Simulation summary

- amorphous Nd0.5Zr0.5O1.5N0.17–GaN interface: r2SCAN with hybrid band edges (remark: a learned potential made the glass; this method failed a lab check: barrier for electrons; 4f levels left out) electron barrier 1.546 eV
- Be-for-In substitution at the Au/InP interface, Au(001) on InP(001), areal density 1.43 × 10¹⁴ cm⁻²: r2SCAN (remark: an idealized interface; this method failed its lab check on Si and Ge) electron barrier 0.83 eV, hole barrier 0.20 eV
- orthorhombic Pd3B (010) contact on monoclinic ScAl3N4 (010) [wurtzite (11-20)]: r2SCAN+rVV10 with HSE06 band edges (remark: this method failed a lab check: a barrier's change between two metals on one substrate) electron barrier 2.84 eV, hole barrier 2.20 eV
- C49-TiSi2 deposited on Si (110), with Ge segregation: r2SCAN with HSE06 band edges (remark: this method failed its lab check) electron barrier 0.40 eV, hole barrier 0.71 eV
- amorphous Pr0.9Sr0.1O1.45–GaN interface: r2SCAN with hybrid band edges (remark: a learned potential made the glass; this method failed a lab check: barrier for electrons; 4f levels left out) electron barrier 1.707 eV
- TaAl3 on Si(001): r2SCAN with HSE06 band edges (remark: this method failed its lab check) electron barrier 0.35 eV, hole barrier 0.77 eV
- I4/mcm V5Si3(100) on P4/nmm LaSF(001): r2SCAN+rVV10 with HSE06 band edges (remark: this method failed a lab check: a barrier's change between two metals on one substrate) electron barrier -0.22 eV, hole barrier 2.57 eV
- hexagonal WN (0001) contact on orthorhombic SrCO3 (100): r2SCAN+rVV10 with HSE06 band edges (remark: this method failed a lab check: a barrier's change between two metals on one substrate) electron barrier 2.37 eV, hole barrier 4.04 eV